When Zn<sub>i</sub> in wurtzite ZnO (P6<sub>3</sub>mc, no. 186) (charge +2, atom: Zn with 6 O at 2.03 to 2.33 Å and 6 Zn at 2.42 to 2.68 Å, part of the defect) is calculated with r²SCAN, the Bader charge of Zn (ground state) is 1.23 e and the change in the Bader charge of Zn (from the perfect crystal) is -0.04 e.

When a surface Zn atom (bonded to 4 O; 1.8 Å below the adsorbate-free surface's top heavy atom) beside intact adsorbed RuCp2 on bare amorphous InGaZnO<sub>4</sub> substrate (surface coverage 0.86 nm⁻²) is calculated with r2SCAN on r2SCAN+rVV10 geometries (remark: one small patch, and a learned potential made the glass; a bond of the surface opens), the Bader charge of Zn (ground state) is 1.28 e and the Bader charge of Zn (with the core hole, counting its charge) is 1.86 e.